CaLa3Al6Th4Si6O10 (space group R3m) by r²SCAN, with independent particles => film's extinction coefficient k at 365 nm 2.04, film's refractive index n at 365 nm 3.16